First-principles data

YAu2Ge [Cmcm] by r²SCAN -> computed bandgap energy 0.00 eV
cubic Rh2ZnO4 [Fd-3m, cubic] by HSE -> computed bandgap energy 2.90 eV [expt.: band gap 2.1 eV (normal spinel, approximate value, ligand-field gap)]
monoclinic HfNaKS3 [C2/m, monoclinic] by r²SCAN -> computed bandgap energy 2.60 eV
AgNi2I6 [P-31m] by HSE -> computed bandgap energy 0.00 eV
trigonal Cs3Cm(PO4)2 [P-3m1, trigonal] by HSE -> computed bandgap energy 6.12 eV
tetragonal SnSr3Se4 [P4/mmm, tetragonal] by HSE -> computed bandgap energy 1.00 eV
triclinic V3LiO3F7 [P1, triclinic] by r²SCAN+U -> computed bandgap energy 1.08 eV
tetragonal MnNiMg30O32 [P4/mmm, tetragonal] by HSE -> computed bandgap energy 4.21 eV